Formula, Space group, Case, Method, Remark, Surface energy per unit area [J/m^2]
Co3Fe5NiPd(110), P4mm, slab thickness = 7.6 Å, DFT (PBEsol), doubtful, 2.51
Al2AsGa4Sb5(100), C2, slab thickness = 19.2 Å, r2SCAN+D3(BJ)-ATM, doubtful: it includes the strain energy of another functional's geometry, 0.72
LaRu(11-20), P63/mmc, slab thickness = 7.3 Å, hybrid DFT (HSE06), doubtful: it includes the strain energy of another functional's geometry, 1.23
GaLa5Se4(100), I4/m, slab thickness = 14.4 Å, hybrid DFT (HSE06), doubtful: it includes the strain energy of another functional's geometry, 0.85
vanadium(IV) oxide(R), -, "(110) slab, slab thickness = 6.4 Å", hybrid DFT (HSE06), doubtful: it includes the strain energy of another functional's geometry, -0.02
HT-GePtTi(010), Pnma, slab thickness = 5.8 Å, DFT (PBEsol), -, 2.18
Co3Zn(11-20), R-3m, slab thickness = 7.5 Å, hybrid DFT (HSE06), doubtful: it includes the strain energy of another functional's geometry, 1.68
Ga2LaPd2Sc(10-10), P-3m1, slab thickness = 3.8 Å, DFT (PBEsol), -, 1.61
BaCaGa2Pt2(11-20), P-3m1, slab thickness = 6.6 Å, SevenNet-l3i5 (machine-learned potential), -, 0.69
GaMoTa2(110), P4/mmm, slab thickness = 7.0 Å, DFT (r2SCAN), -, 2.20
TiAgAl2, P4mm, "(110) surface, 8.4 Å film", PET-OMat-S (machine-learned potential), -, 1.14
CoMoNbTi(010), Imm2, slab thickness = 8.5 Å, AM05, doubtful: it includes the strain energy of another functional's geometry, 2.52
CoH6KRb2(110), Fm-3m, slab thickness = 11.7 Å, PET-OMat-S+D3(BJ) (machine-learned potential), -, 0.49
LaYBi, P4/nmm, "(100) surface, 6.9 Å film", DFT (PBEsol), -, 1.01
CuMgRhSn(110), F-43m, slab thickness = 4.4 Å, BEEF-vdW, doubtful: it includes the strain energy of another functional's geometry, 0.90
InNi4Sn6(001), I-42m, slab thickness = 4.7 Å, PET-OMat-S (machine-learned potential), -, 0.74
FrRb2TaTe4(001), I-42m, slab thickness = 9.2 Å, PET-MAD-S 1.6+D3(BJ) (machine-learned potential), -, 0.19
C4Ta2Ti3(001), C2/m, slab thickness = 13.0 Å, DFT (PBEsol), -, 2.85
TaPtZn2, P4mm, "(110) surface, 4.0 Å film", HSE03+SOC, doubtful: it includes the strain energy of another functional's geometry, 1.74
ReSiTa(10-10), P-62m, slab thickness = 17.8 Å, r2SCAN+SOC, -, 2.61
Al2Ba2Zn(010), Immm, slab thickness = 13.7 Å, DFT (LDA), doubtful: it includes the strain energy of another functional's geometry, 0.74
Sc3Sn(111), Pm-3m, slab thickness = 5.1 Å, DFT (LDA), doubtful: it includes the strain energy of another functional's geometry, 1.29
CaMgP2Sr(110), Cmc21, slab thickness = 8.2 Å, DFT (LDA), doubtful: it includes the strain energy of another functional's geometry, 1.14
AsCsH(010), C2/m, slab thickness = 5.6 Å, DFT (PBEsol), -, 0.29
Ni2RhTe6(11-20), P-31m, slab thickness = 13.4 Å, r2SCAN+rVV10, doubtful: it includes the strain energy of another functional's geometry, 0.78
PS2Y3(11-20), P-3m1, slab thickness = 7.8 Å, DFT (PBEsol), -, 1.36
Ca2S6SnZr(010), P21/c, slab thickness = 3.5 Å, DFT (r2SCAN), doubtful: it includes the strain energy of another functional's geometry, 0.77
Sc6MoAs2, P-62m, "(10-10) surface, 18.8 Å film", DFT (r2SCAN), -, 1.04
InNi2Y(10-10), P63/mmc, slab thickness = 7.5 Å, hybrid DFT (HSE06), doubtful: it includes the strain energy of another functional's geometry, 1.59
Br4F2Rb2Ta(110), C2/m, slab thickness = 5.9 Å, DFT (PBEsol), -, 0.06
Y2Ti2O5S2 (yttrium titanium oxysulfide), I4/mmm, "(101) slab, slab thickness = 11.1 Å", DFT (PBEsol), -, 1.00
Y4Zr3O12, R-3, "(10-11) surface, 9.6 Å film", DFT (PBEsol), -, 1.33